Computed values

At the HSE06 + Boltzmann transport with a constant relaxation time level, Sr3In4Pb [Cmcm, no. 63] (r2SCAN structure, axes a < b < c) (remark: the same calculation in r2SCAN missed its lab check on Hall coefficients for a constant mean free path; the mean Hall coefficient's sign depends on the scattering that is assumed; so anisotropic that a polycrystal's value can lie far from the mean) shows an ordinary Hall effect (OHE) coefficient in a weak a-axis magnetic field at 295 K (negative for electrons) of -17.5 ×10⁻¹⁰ m³/C, a 295 K ordinary Hall coeff. (low field, B along b, − for electrons, + for holes) of 20.7 ×10⁻¹⁰ m³/C, a 295 K low-field ordinary Hall coefficient (B along c, electrons negative, holes positive) of 72.5 ×10⁻¹⁰ m³/C and a directionally averaged low-field Hall coefficient R0 at T = 295 K of 25.2 ×10⁻¹⁰ m³/C. According to B2GP-PLYP-D3(BJ)//ωB97X-D3(BJ), gaseous W(NtBu)2 (name: bis(tert-butylimido)tungsten) (remark: not checked against measurements) has an electron affinity at the fixed neutral geometry of 0.93 eV, an electron affinity E(optimized neutral) − E(optimized anion) of 1.14 eV and a vertical photodetachment energy of the anion of 1.36 eV. According to r2SCAN on r2SCAN+rVV10 geometries, a surface Ir atom (bonded to 9 Ir, and to O of the adsorbate; 1.2 Å below the adsorbate-free surface's top heavy atom; one of 2 alike) beside reacted CF3COOH (split into C2F3O2 (on Ir) and H (on O)) on p(2×2)-O/Ir(111) (0.25 ML, fcc hollow) (coverage 0.98 per nm²) (remark: other products may be lower) has a ground-state Bader charge of Ir of 0.18 e, a net Bader charge of the core-ionized iridium atom, core-hole charge included of 0.01 e and a spread of the Ir 4f7/2 initial-state shifts across like atoms (highest minus lowest) of 0.17 eV. According to r²SCAN, the N dopant at the O site of amorphous In-Ga-O with cation ratio In:Ga = 3:1 (charge +1, as N bonded to an O, with O bonded to In at 2.10 Å, In at 2.23 Å, and N bonded to In at 2.09 Å, Ga at 2.10 Å, In at 2.14 Å) (remark: a learned potential made the glass) has an O-N bond length of 1.464 angstrom, a harmonic wavenumber of the highest localised defect vibration (host immobilised) of 896 cm^-1, an atoms-in-molecules (AIM) charge on that oxygen atom of -0.86 e and an atoms-in-molecules (AIM) charge on that nitrogen atom of -0.87 e. According to PBE0-D3(BJ) on r2SCAN+rVV10 geometries, one NH3 molecule in PSG with a 1:8 P:Si atomic ratio (modeled as Si32P4O74) (at one cell's bottleneck, in a ring of 7 Si, 2 P and 9 O atoms, centred 2.32 Å from the nearest atom of the undisturbed glass, closest contact H to O 2.05 Å) (remark: not checked against measurements; the glass is a bond-switching model) has an energy barrier for permeation from the gas phase to the highest saddle point on the most favourable path through the glass of 0.14 eV and an energy barrier for diffusion along the easiest path through the glass (highest point minus lowest-energy site) of 1.06 eV. According to optB88-vdW//r2SCAN+rVV10, MoO2Cl2 adsorbed on a full inhibitor layer of ethanol (bound by EtOH + OH* → C2H5O* + H2O; 4.5 per nm²), less one molecule per cell, on hydroxylated monoclinic ZrO2(-111) with 4.5 bridging OH nm⁻² (1.33 nm² cell) (remark: not checked against measurements; includes a rearrangement of the surface) has an adsorption energy of the intact molecule, negative when bound of -1.91 eV. According to r²SCAN, a Zn atom (bonded to 4 O; to 5 O without the defect; 2.57 Å from the defect) at an O vacancy (charge 0; the missing O was bonded to 2 In and 2 Zn; nearest metals Zn at 1.7 Å, In at 1.9 Å, In at 2.1 Å, Zn at 2.6 Å and Zn at 3.2 Å) in amorphous InGaZnO4 quenched at 270 K/ps (remark: not checked against measurements; a learned potential made the glass; with the core hole its sign may differ) has a Zn 1s binding energy shift without final-state effects, relative to the Zn average in the defect-free film of -0.19 eV and an initial-state ΔBE(Zn 1s) vs. the same atom without the defect of 0.29 eV. At the scalar-relativistic MP2 level, the isolated neutral O–K diatomic system (lowest electronic state found, head-on collision, by centre-of-mass energy) (remark: not checked against measurements) shows a closest-approach distance at 1 eV of 1.519 angstrom, a closest-approach distance at 3 eV of 1.409 angstrom, a closest-approach distance at 10 eV of 1.187 angstrom, a closest-approach distance at 30 eV of 0.967 angstrom, a closest-approach distance at 100 eV of 0.749 angstrom and a closest-approach distance at 300 eV of 0.559 angstrom. According to r2SCAN+rVV10, Pca21-phase HfO2 containing Ce on 12.5% of the cation sites, the dopants grouped on adjacent sites (stress-free, Hf28Ce4O64 cell, single domain, axis 1 the long one and 3 along the polarization as counted from fluorite) (remark: not checked against measurements) has an elastic tensor component C44 of 92 GPa, an elastic tensor component C55 of 88 GPa and an elastic tensor component C66 of 124 GPa. At the HSE06 (partly with r2SCAN force constants) + T-matrix and Boltzmann transport level, a Mo_Sn center in rutile SnO2 (charge +2, no free-carrier scattering, 1e20 defects/cm³, averaged over directions) (remark: the same calculation in r2SCAN missed its lab check on dopants that give free carriers; the defect's scattering is probably a little low; the change in the bonds probably reaches beyond the atoms calculated) shows a κL (300 K, defect IFC perturbation only) of 32.8 W m⁻¹ K⁻¹. At the PBE0-D3(BJ) level, the gas-phase reaction TaCl5 + SiH4 → TaHCl4 + SiH3Cl shows a magnitude of the imaginary frequency at the transition state of 262 cm^-1, a Si-H distance of the breaking bond at the TS of 1.702 angstrom, a Ta-Cl distance of the breaking bond at the TS of 2.533 angstrom, a forming Ta-H bond length in the transition state of 1.848 angstrom and a forming Cl-Si bond length in the transition state of 2.360 angstrom. According to ωB97M-V without VV10//ωB97X-D3(BJ), gaseous ZrCl4(SMe2) (name: tetrachloro(dimethyl sulfide)zirconium) (remark: not checked against measurements) has an α_iso (static, electronic) of 21.5 Å³.